Simulation summary

When Sb on Ta's site in TaC (Fm-3m) is calculated with r2SCAN meta-GGA (remark: not checked against measurements), the defect formation energy of dissolved Sb, chemical potentials fixed by bulk Sb and bulk Ta is 6.47 eV. We ran r2SCAN+rVV10 on AlN:Hf with compensating cation vacancies, layered hexagonal with the layers fixed flat, cation-site fractions 6.25% Hf and 2.08% vacant (-2% biaxial strain relative to the wurtzite phase's (0001) plane, one Al$_{44}$Hf$_3$N$_{48}$ SQS cell) (remark: not checked against measurements) and found that its energy difference from the wurtzite film, E − E$_{film}$(wurtzite) is 499.8 meV per formula unit. When the Y–vacancy complex (YAl–VN) in AlN (charge 0, spin 1/2, about Cs symmetry, nucleus: Al with 3 N at 1.87 to 1.92 Å, 2.93 Å from the atom with the most spin) is calculated with DD-PBE0 on HSE06 geometries (remark: the isotropic part lacks core polarization), the ²⁷Al isotropic hyperfine coupling constant is 271 MHz and the axial part b of the aluminum-27 hyperfine interaction (A∥ = A$_{iso}$ + 2b) is 24.2 MHz. We ran r2SCAN on HSE06 geometries on the F–F complex (FO–FO) in tetragonal HfSiO$_4$ (I4$_1$/amd, no. 141) (charge +1, spin 1/2, about C2 symmetry, nucleus: F with 1 Si at 1.79 Å and 2 Hf at 2.22 to 2.35 Å, part of the defect, 1.79 Å from the atom with the most spin, mean of 2 alike) (remark: this charge is never the stable one) and found that its site spin magnetisation (Voronoi-cell integration) is 0.109 electrons. We ran rev-vdW-DF2 on the band of the Al-O stretch of OH bonded to two Al and Hf (one mode per cell) at the reacting site after the step O-H* + HfI4 → O-HfI3* + HI on hydroxylated α-Al2O3(0001), with 15.3 bridging OH per nm² (1.4 nm² cell) (remark: such values missed their lab check in r2SCAN+rVV10; the product may have lower forms; less sure, as it couples to atoms that were held) and found that its harmonic frequency is 618 1/cm. We ran PBE0-D3(BJ)/SMD//B3LYP-D4 on the aqueous-phase hydrolysis of the Mo-O linkage by H$_3$O⁺ in the MoO$_2$(OH)-OMoO$_2$OH cluster representing MoO$_3$ (1 M etchant, +3 explicit H2O, hydrolytic cleavage) (remark: this method missed its lab check; the metal has fewer neighbors than in many solids, so may react far more easily than its film; the metal may hold too few waters; ωB97M-V's barriers on metals are below measured ones; forms with a further bridge, which can be much lower, were left out) and found that its ΔG‡ at 25 °C (maximum rise in G from the reactants or any prior minimum) is 66.7 kJ mol⁻¹ and its decadic logarithm of the Eyring–Polanyi rate per bond in s⁻¹ at 25 °C with etchant at 1 mol dm⁻³ is 1.1. We ran r2SCAN meta-GGA on an O atom (neighbours Zn at 1.87 Å (which has 2 O), Zn at 1.92 Å (4 O), In at 2.11 Å (6 O); 3.26 Å from the defect) at an O vacancy holding one H (charge 0; as H on metal; the missing O was bonded to 1 In and 2 Zn; nearest metals Zn at 1.8 Å, Zn at 1.9 Å, In at 2.7 Å, Zn at 3.2 Å and Zn at 3.7 Å) in amorphous In-Zn oxide (In:Zn = 1:1) (remark: not checked against measurements; a learned potential made the glass; this form is never the stable one in HSE06) and found that its ¹⁷O a$_{iso}$ is -19.4 MHz, its ¹⁷O hyperfine coupling A$_{xx}$ (smallest-magnitude principal value) is -11.3 MHz, its ¹⁷O HFC tensor principal value of intermediate magnitude is -11.3 MHz and its largest-magnitude ¹⁷O A-tensor principal component is -35.6 MHz. We ran ωB97M-V/SMD//B3LYP-D4 on the first transition state in the aqueous cleavage of the Si-Si bond of Si(OH)3-SiH2CH3 (a cluster model of carbon-doped silicon) by water (3 further explicit waters, in pure water, associative path; at this point: Si-O forms and 3 H transfers) and found that its Wiberg bond order between the central Si and the leaving Si is 0.80, its IAO-derived charge of the silicon center is 1.55 e, its IAO-derived partial atomic charge on the Si being displaced is 0.42 e and its bond order (Wiberg) of the nascent Si–O bond is 0.53.